When Ti2MoFe (space group P4/mmm) is calculated with PET-OMat-S (machine-learned potential), the modulus of rigidity (Hill average) is 50.45 GPa, the VRH-averaged elastic modulus E is 138.0 GPa, the C11 is 261.5 GPa, the C12 is 152.7 GPa, the C13 is 120.1 GPa and the C33 is 256.2 GPa.
We ran r2SCAN meta-GGA on the (110) surface plane of NiAl4 (space group No. 139) (5.9 Å thin film) and found that its surface energy per unit area is 1.44 J/m^2.
When the (11-20) surface plane of Y2RhZn6 (space group No. 164) (5.6 Å thin film) is calculated with r2SCAN meta-GGA, the N(E) within ~0.2 eV of EF is 0.610 states/eV per atom.
When the (010) surface plane of HfZr2N (space group No. 71) (10.9 Å thin film) is calculated with r2SCAN meta-GGA, the vacuum work function is 3.43 eV.
When a (001) film of Y2NiSi2 (about 9 Å thick (on the ordered crystal's own axes)) is calculated with r2SCAN meta-GGA, the N(E) within ~0.2 eV of EF is 0.426 states/eV per atom.
We ran PET-OMat-S (machine-learned potential) on Ta incorporated on the Mo sublattice in V7Mo (space group No. 166) (1 of 4 replaced) and found that its substitution energy is 0.45 eV.
When the (001) surface plane of CuPtSb (space group No. 64) (12.9 Å thin film) is calculated with r²SCAN+D3(BJ), the vacuum work function is 4.74 eV.
When an isolated sheet of LiScI4 (space group No. 12) (2 layers thick) is calculated with r²SCAN+D3(BJ), the CBM depth below vacuum is 4.54 eV.